First-principles data

Formula  Space group  Case  Theory  Work function [eV]
Mo2Zn  P-3m1  (10-10) surface, 7.7 Å film  r²SCAN+D3(BJ)  3.76
PtRh$_{4}$  I4/m, No. 87  (1 0 1) facet, slab thickness = 9.7 Å  GGA-PBEsol  4.81